Calculated properties

cubic copper diselenide / r2SCAN+rVV10 / incompressibility 77 GPa
Ba₁₆HfZr₃Ti₁₂O₄₈ in I4mm, no. 107 / HSE06 / volume 13 Å³/atom
zirconium(I) chloride in R3̄m, no. 166 / r2SCAN+D4 / D_calc 4.57 g/cm3 / decomposition energy ΔEd (compound minus competing phases) -60 meV atom⁻¹ / N(EF) 0.22 per eV per atom
GdNiGa₃Ge in I4mm, no. 107, (114) slab / r2SCAN / γ_surf 1.1 J/m2